Computed values

When an O atom (bonded to 2 In, 1 Ga and 1 Zn; 3.22 Å from the defect) at interstitial H (charge -1; as H on metal; nearest metals Zn at 1.7 Å, In at 2.1 Å, Zn at 2.9 Å, Ga at 3.0 Å and In at 3.2 Å) in amorphous InGaZnO4 is calculated with r²SCAN (remark: such values missed their lab check; a learned potential made the glass; usually not the lowest form at this charge; includes a lasting rearrangement of the glass), the oxygen-17 quadrupolar coupling C_Q is -2.18 MHz and the electric field gradient asymmetry parameter is 0.13.